Simulation summary

formula & symmetry & case & method & remark & result \\
\hline
Pd4BaB & Pnma & Pt_{Pd} defect (11-fold site), sublattice concentration 1/16 & DFT (PBEsol) & - & density of electronic states g(E) within roughly 0.4 eV on either side of the Fermi level 0.294 states/eV per atom \\
PdPtCo2Si2 & P4mm & - & DFT (PBEsol) & - & density of electronic states g(E) within roughly 0.4 eV on either side of the Fermi level 0.865 states/eV per atom; Hill-averaged shear modulus G_H 72.14 GPa; E_VRH 195.9 GPa; C11 292.3 GPa; C12 181.0 GPa; C13 193.8 GPa \\
Mo7V & R-3m & neutral vanadium-on-molybdenum antisite defect (site 2 of 3), 32 atoms per supercell & r2SCAN+SOC & - & density of electronic states g(E) within roughly 0.4 eV on either side of the Fermi level 0.515 states/eV per atom \\
Pt5SSe5Te4 & P3m1 & Sb_{Se} defect (site 4 of 5), sublattice concentration 1/15 & r2SCAN+D3(BJ)-ATM & - & density of electronic states g(E) within roughly 0.4 eV on either side of the Fermi level 0.319 states/eV per atom \\
L21 InNi2Sc & - & Nb_{Sc} defect, 12.5% Nb doping & r2SCAN meta-GGA & - & density of electronic states g(E) within roughly 0.4 eV on either side of the Fermi level 0.661 states/eV per atom \\
Ga3Pt4Ba2Sb & C222 & Sr_{Ba} defect, sublattice concentration 1/6 & r2SCAN meta-GGA & - & density of electronic states g(E) within roughly 0.4 eV on either side of the Fermi level 0.387 states/eV per atom \\
Sr2MgAu4Si3 & P-4m2 & - & MS-B86bl & - & density of electronic states g(E) within roughly 0.4 eV on either side of the Fermi level 0.372 states/eV per atom \\
AgNb13Ba2O18 & Fmm2 & - & optPBE-vdW & - & density of electronic states g(E) within roughly 0.4 eV on either side of the Fermi level 0.327 states/eV per atom \\
SnAg2AsSe4 & P1 & V_{Ag}^0 defect (site 1 of 2), 32 atoms per supercell & N12 & doubtful: the cells may differ in a second way, such as a distortion that only some of them made, so their differences needn't come from the stated change & density of electronic states g(E) within roughly 0.4 eV on either side of the Fermi level 0.315 states/eV per atom \\
FeNa6S4 & P63mc & - & DFT-LDA & - & density of electronic states g(E) within roughly 0.4 eV on either side of the Fermi level 0.363 states/eV per atom; spin polarization near the Fermi level -99.00 %; largest on-site spin moment 3.339 μ_B \\
FeCoSb4 & P2/m & - & r2SCAN meta-GGA & - & density of electronic states g(E) within roughly 0.4 eV on either side of the Fermi level 0.347 states/eV per atom; spin polarization near the Fermi level -34.31 %; largest on-site spin moment 0.817 μ_B \\
NiPtRh2 & P4/mmm & Fe_{Ni} defect, sublattice concentration 1/8 & r2SCAN+rVV10 & - & density of electronic states g(E) within roughly 0.4 eV on either side of the Fermi level 1.101 states/eV per atom; spin polarization near the Fermi level -30.72 %; total magnetic moment per cell 19.71 μ_B; largest on-site spin moment 3.392 μ_B \\
Co2CsSe2 & I4/mmm & Zn_{Co} defect, 25% Zn doping & DFT-LDA & - & density of electronic states g(E) within roughly 0.4 eV on either side of the Fermi level 0.876 states/eV per atom; spin polarization near the Fermi level -8.00 %; total magnetic moment per cell 3.075 μ_B; largest on-site spin moment 0.990 μ_B \\
Ga4AuPt3Ba2 & P-4m2 & V_{Pt}^0 defect (4-fold site), 30 atoms per supercell & r2SCAN meta-GGA & - & density of electronic states g(E) within roughly 0.4 eV on either side of the Fermi level 0.565 states/eV per atom \\
ZrTa3C4 & R-3m & neutral O interstitial, 32-atom cell & DFT (PBEsol) & - & density of electronic states g(E) within roughly 0.4 eV on either side of the Fermi level 0.285 states/eV per atom \\
PtCo2 & I41/amd & - & N12 & - & density of electronic states g(E) within roughly 0.4 eV on either side of the Fermi level 1.226 states/eV per atom; spin polarization near the Fermi level -53.90 %; largest on-site spin moment 1.687 μ_B \\
AlB2-type HfB2 & - & Zr_{Hf} defect, sublattice concentration 1/8 & r2SCAN+SOC & - & density of electronic states g(E) within roughly 0.4 eV on either side of the Fermi level 0.094 states/eV per atom \\
PtFe8 & I4/mmm & - & HSE06 hybrid DFT & - & density of electronic states g(E) within roughly 0.4 eV on either side of the Fermi level 0.368 states/eV per atom; spin polarization near the Fermi level -44.48 %; largest on-site spin moment 3.073 μ_B \\
ScY7Si8 & C2/m & short dopant–dopant distance & HSE06 hybrid DFT & - & density of electronic states g(E) within roughly 0.4 eV on either side of the Fermi level 0.409 states/eV per atom \\
Zr2Ti3C5 & R-3m & neutral C vacancy (site 2 of 3), 40-atom cell & r2SCAN meta-GGA & - & density of electronic states g(E) within roughly 0.4 eV on either side of the Fermi level 0.186 states/eV per atom \\
Y2BiO2 & I4/mmm & - & OFR2 & - & density of electronic states g(E) within roughly 0.4 eV on either side of the Fermi level 0.129 states/eV per atom \\
AlAuSr2 & R3m & - & HSE06 hybrid DFT & - & density of electronic states g(E) within roughly 0.4 eV on either side of the Fermi level 0.690 states/eV per atom \\
NbWMo2Se8 & Cm & neutral W-on-Mo antisite (site 2 of 2), 24-atom cell & r2SCAN+rVV10 & - & density of electronic states g(E) within roughly 0.4 eV on either side of the Fermi level 0.308 states/eV per atom \\
LaY3Hf3 & Amm2 & - & MS0 & - & density of electronic states g(E) within roughly 0.4 eV on either side of the Fermi level 1.380 states/eV per atom; mixing energy relative to Y4Hf3 and La4Hf3 in the I4/mmm structure 3.346 meV atom⁻¹ \\